First-principles data

| Formula | Space group | System | Theory | Remark | Result |
|---|---|---|---|---|---|
| Al2PSb | R3m | - | MACE-MPA-0 (machine-learned potential) | - | average volume per atom 24.7 A^3/atom |
| Cu8O2SeS | F-43m | - | rev-vdW-DF2 | - | hole effective mass (harmonic mean over directions) 0.383 mₑ |
| SrSnS3 | P63mc | - | PBE | - | frequency of the lowest Γ-point optical mode (negative values denote imaginary frequencies) -127.3 cm^-1 |
| In3SbBi2 | Pmm2 | +2% (001) biaxial strain, out-of-plane dimension fixed | PBEsol | doubtful | near-Fermi-level density of states (DOS, window half-width ≈ 0.4 eV) 0.322 states/eV per atom |